Computed values

At the rev-vdW-DF2 level, adsorbed cyclic CH(SiH₂)CHCHCHCH on the Ti₅Si₃(0001) surface exposing both Si and Ti (remark: the program warned about an electronic state; some starts fell apart, so it may be short-lived) shows a minimum bond length from adsorbed-species silicon to surface titanium of 2.50 angstrom, a minimum bond length from adsorbed-species hydrogen to surface titanium of 1.98 angstrom, a minimum bond length from adsorbed-species carbon to surface titanium of 2.67 angstrom, a maximum Si-H bond length within the adsorbate of 1.60 angstrom, a Si–C bond distance in the adsorbate of 1.96 angstrom and a maximum C–C bond distance in the adsorbate of 1.49 angstrom.